Computed values

low-density amorphous InGaZnO₄ (4.75 g/cm³), O atom (bonded to 2 Ga and 1 Zn; 2.39 Å from the defect) at an O vacancy (charge +2; the missing O was bonded to 1 In and 2 Ga; nearest metals Ga at 1.9 Å, Ga at 2.0 Å, In at 2.4 Å, Ga at 3.3 Å and Ga at 3.5 Å) | HSE06 on r2SCAN geometries (remark: such values missed their lab check; a learned potential made the glass; the sign means little, as η is near 1) | ¹⁷O quadrupole coupling C_Q (eQV_zz/h): -5.00 MHz